a free pair of neutral sodium and rhodium atoms (putative electronic ground state) was studied in scalar-relativistic r2SCAN, where its gap from the lowest to the next electron configuration found with the atoms 0.2 Å apart equals 0.01 eV, its gap from the lowest to the next electron configuration found with the atoms 0.25 Å apart equals 0.08 eV, its gap from the lowest to the next electron configuration found with the atoms 0.3 Å apart equals 0.10 eV, its gap from the lowest to the next electron configuration found with the atoms 0.35 Å apart equals 0.33 eV, its gap from the lowest to the next electron configuration found with the atoms 0.4 Å apart equals 0.76 eV and its gap from the lowest to the next electron configuration found with the atoms 0.6 Å apart equals 0.03 eV.